{"formula": "ordered Cs₁.₅K₁.₅GdCl₆", "sg": "P1", "xc": "r2SCAN+rVV10", "remark": "the crystal is unstable", "ΔE_rxn for hydrolytic decomposition yielding HCl [eV per H₂O]": 0.05}
{"formula": "C1 Cl4 O1 Pt2", "sg": "P1̄", "case": "anion: Cl", "xc": "r2SCAN+D4", "ΔE_rxn for hydrolytic decomposition yielding HCl [eV per H₂O]": -0.26}